Simulation summary

Formula	Case	Method	Remark	¹⁷O QCC (C_Q) [MHz]	EFG tensor asymmetry
a-InGaZnO4 cooled at a rate of 270 × 10¹² K/s	O atom (bonded to 1 In, 1 Ga and 1 Zn; 3.05 Å from the defect) at interstitial H (charge -1; as H on metal; nearest metals In at 1.8 Å, In at 1.9 Å, In at 2.6 Å, Zn at 3.2 Å and In at 3.6 Å)	r²SCAN	such values missed their lab check; a learned potential made the glass; usually not the lowest form at this charge	4.63	0.85